DFT results

crystal, space group, functional, result
SrLaCuSe3, Pnma, r²SCAN+rVV10, energy separation ΔE to the next valence band 0.02 eV
trigonal Zn2KRbP2, "P-3m1, trigonal", DFT-HSE06, theoretical minimum direct band gap 1.61 eV; theoretical Eg^SOC 1.59 eV
NpBe2Si2, P4/nmm, DFT-r2SCAN, nearest-neighbour bond length d(Be–Si) 2.25 Å; nearest-neighbour bond length d(Np–Si) 3.00 Å
rhombohedral Sn2Ag2LaCa2, "R-3m, rhombohedral", DFT-r2SCAN, Fermi-level DOS including spin-orbit effects 0.37 per eV per atom